First-principles data

DFT (r2SCAN) gives Ta$_{2}$Nb$_{3}$Ni$_{17}$TlSb$_{2}$ (space group P4/mmm) a B$_{0}$ of 110 GPa.